Simulation summary

compound  space group  functional  result
tetragonal GaIn2Sc9  P4/mmm  DFT-r2SCAN  In-site Vzz 0.38 ×10²¹ V/m²; EFG asymmetry parameter η at the In site 0.00; absolute value of the nuclear quadrupole coupling constant of indium 7.04 MHz; highest zero-field quadrupole resonance frequency of the In nuclei 1.17 MHz; Ga-site Vzz -0.59 ×10²¹ V/m²; EFG asymmetry parameter η at the Ga site 0.00
Th4AmO10  I4/mmm  DFT-r2SCAN  Fermi-level density of states 0.11 per eV per atom